compound & space group & system & functional & remark & result \\
\hline
Hf$_2$Ti$_4$In$_2$C & I4/mmm & (101) slab, 19.6-Å-thick slab & r2SCAN & - & WF 4.33 eV \\
Au$_3$Ag$_2$Sn$_3$ & P6$_3$/mcm & (11-20) slab, 8.2-Å-thick slab & HSE06 & doubtful: it includes the strain energy of another functional's geometry & surface energy per unit area 0.53 J/m^2 \\
TaPt$_9$Ga$_2$ & P4/mmm & silicon atom occupying a gallium lattice site (SiGa), substitution level 1/8 & SG4 & doubtful: it includes the strain energy of another functional's geometry & substitution energy E$_{sub}$ 0.29 eV \\
EuIrSn$_2$ & Cmcm & (010) slab, 11.0-Å-thick slab & HSE06 & - & net magnetization 1.76 μB/atom \\
MgHg$_2$Zn$_2$S$_5$ & R3m & - & PBEsol & - & calculated widest DOS gap near the Fermi level E$_F$ 0.667 eV; calculated occupied-unoccupied gap 0.667 eV \\
vanadium oxyphosphate & P4/nmm & isolated sheet, number of layers: 2 & HISS & - & electron effective mass m* 2.11 m_0 \\
Cu4Zn5 & I4/mmm & (100) surface, 7.9 Å film & AM05 & - & surface energy per unit area 2.17 J/m^2 \\
Cs4TeSeO8 & Cmmm & - & PBEsol & - & calculated band gap 0.32 eV \\
Cd$_3$Hg$_2$S$_3$Se$_2$ & C2 & (100) slab, 18.8-Å-thick slab & HSE06 & - & electron affinity (EA) 5.02 eV \\
NbPtPd$_4$ & Cmmm & - & optB88-vdW & - & atomic volume 15.7 Å³ per atom \\
SnSiGe2 & Pmc21 & neutral Ge vacancy (site 1 of 2), 32-atom cell & optPBE-vdW & doubtful & net μ$_{spin}$ per cell 0.472 Bohr magnetons; maximum atom-resolved spin moment 0.095 Bohr magnetons \\
SnPtS2Te2 & Pm & Se substituting for Te (next to 1 Pt and 2 Sn), 12.5% Se & HSE06+D3 & - & calculated widest DOS gap near the Fermi level E$_F$ 0.778 eV; calculated occupied-unoccupied gap 0.778 eV \\
NbMo$_3$S$_8$ & Cm & isolated sheet, 1 ML & MACE-MPA-0 (machine-learned potential) & doubtful: it includes the strain energy of another functional's geometry & heat of formation -0.90 eV/atom \\
MgYIn & P31m & cadmium atom occupying a magnesium lattice site (CdMg), substitution level 1/9 & HSE06 & - & substitution energy E$_{sub}$ -0.11 eV \\
LaPdBi2 & - & (101) film, about 8 Å thick (on the ordered crystal's own axes) & r2SCAN & - & near-Fermi-level density of states (DOS, window half-width ≈ 0.2 eV) 0.642 states/eV per atom \\
NbCo$_3$ & R-3m & (0001) slab, 14.4-Å-thick slab & r2SCAN & - & near-Fermi-level density of states (DOS, window half-width ≈ 0.2 eV) 0.466 states/eV per atom; spin polarisation of the electronic states near the Fermi level -49.94 %; maximum atom-resolved spin moment 1.449 Bohr magnetons \\
Ga3As2Sb & P31m & (10-10) surface, 6.2 Å film & HISS & - & calculated band gap 1.44 eV \\
Ba$_2$ZrCrO$_6$ & I4/mmm & neutral barium-site vacancy (VBa), 30-site supercell & r2SCAN & - & near-Fermi-level density of states (DOS, window half-width ≈ 0.4 eV) 0.201 states/eV per atom; spin polarisation of the electronic states near the Fermi level 92.98 %; net μ$_{spin}$ per cell 4 Bohr magnetons; maximum atom-resolved spin moment 1.794 Bohr magnetons \\
Ge2Si3 & I41 & Ga substituting for Si (next to 1 Ge and 3 Si), 1 in 24 & r2SCAN+SOC & doubtful: it includes the strain energy of another functional's geometry & substitution energy E$_{sub}$ 0.48 eV \\
YLu$_3$S$_3$O$_4$ & Amm2 & - & r2SCAN & - & ρ 7.210 g cm⁻³; average nearest-neighbor distance ⟨d$_{NN}$⟩ 2.247 angstrom; a-axis lattice constant 8.059 angstrom; lattice constant b 3.709 angstrom; c-axis length 11.93 angstrom; mean Y–neighbor distance (4 nearest neighbors) 2.215 angstrom \\
Co$_2$NiAl$_3$ & Cmmm & - & PBEsol & - & polycrystalline longitudinal sound velocity 6.784 km/s; transverse elastic wave velocity in the polycrystal 3.599 km/s; θ$_D$^el 531.4 K \\
Ni5Cu3In4 & P3m1 & Pt substituting for Cu (next to 5 In and 9 Ni), 1 in 9 & PBEsol & - & near-Fermi-level density of states (DOS, window half-width ≈ 0.4 eV) 0.572 states/eV per atom \\
Hf$_4$NbC$_2$N$_3$ & Cm & (010) slab, 6.8-Å-thick slab & PBEsol & doubtful & near-Fermi-level density of states (DOS, window half-width ≈ 0.2 eV) 0.308 states/eV per atom \\
V$_5$Mn$_6$Ge & Cmmm & (010) slab, 12.0-Å-thick slab & PBEsol & doubtful & WF 5.08 eV \\